DFT results

- titanium monoxide (P-62m, no. 189), -1.5% biaxial strain in the (0001) plane: r²SCAN+rVV10 mean density of states in a window of roughly ±0.2 eV centred on EF 0.096 states/eV per atom
- NdPd2Ge2 (I4/mmm, no. 139): PBEsol+SOC mean density of states in a window of roughly ±0.2 eV centred on EF 1.688 states/eV per atom, largest on-site spin moment 3.025 μB, highest atom-resolved orbital moment mL in absolute value 2.926 μB
- Cr2ZrTi2CO4 (Imm2, no. 44), on the lattice of Cr2ZrTi2CN4: r²SCAN (remark: doubtful) mean density of states in a window of roughly ±0.2 eV centred on EF 0.451 states/eV per atom, spin polarisation near the Fermi level -0.52 %, largest on-site spin moment 3.072 μB
- Cu3InS6 (Cmmm, no. 65): HSE mean density of states in a window of roughly ±0.2 eV centred on EF 0.408 states/eV per atom
- Ag5Li3 (P4/mmm, no. 123), +1% biaxial strain in the (110) plane: r²SCAN mean density of states in a window of roughly ±0.2 eV centred on EF 0.323 states/eV per atom, elastic strain energy 0.234 meV atom⁻¹, average in-plane stress (tensile positive) 0.367 GPa
- Ni3Cu2Zn3 (Immm, no. 71), +3% biaxial strain in the (001) plane, other dimensions held: r²SCAN mean density of states in a window of roughly ±0.2 eV centred on EF 0.382 states/eV per atom, elastic strain energy 24.00 meV atom⁻¹, average in-plane stress (tensile positive) 10.11 GPa
- AgCu2I4 (P-42m), +1% biaxial strain in the (110) plane: GGA-PBEsol mean density of states in a window of roughly ±0.2 eV centred on EF 0.737 states/eV per atom, elastic strain energy 0.751 meV atom⁻¹, average in-plane stress (tensile positive) 0.390 GPa
- L12 YPt3 (Pm-3m): WC mean density of states in a window of roughly ±0.2 eV centred on EF 0.745 states/eV per atom, Fermi-surface average of vF 3.962 10⁵ m/s
- MnCoPtAl (F-43m, no. 216), +1% biaxial strain in the (110) plane: OFR2 mean density of states in a window of roughly ±0.2 eV centred on EF 0.212 states/eV per atom, Fermi-surface average of vF 7.572 10⁵ m/s, spin polarisation near the Fermi level 97.16 %, largest on-site spin moment 3.466 μB
- Au3Cu7 (C2/m, no. 12), +2.4% uniaxial strain along [100]: r²SCAN+SOC mean density of states in a window of roughly ±0.2 eV centred on EF 0.277 states/eV per atom
- Pt3Ni (P4/mmm, no. 123): r²SCAN mean density of states in a window of roughly ±0.2 eV centred on EF 0.806 states/eV per atom, Fermi-surface average of vF 4.920 10⁵ m/s, spin polarisation near the Fermi level -27.39 %, largest on-site spin moment 1.060 μB
- WPt7 (I4/mmm, no. 139): OFR2 mean density of states in a window of roughly ±0.2 eV centred on EF 1.043 states/eV per atom